Simulation summary

Compound & Case & Functional & Average B–host bond length for B in the third atomic layer [angstrom] & Mean B-host bond length in the fourth subsurface layer [angstrom] & Mean length of the B atom's bonds to the host (in the seventh atomic layer) [Å] & ⟨d(B–host)⟩, layer 9 [angstrom] \\
\hline
β phase of the clean GaAs(001)-c(4×4) surface & neutral B atom on Ga's site, 1.28 nm² surface cell & r²SCAN+rVV10 & 2.11 & 2.15 & 2.16 & 2.16 \\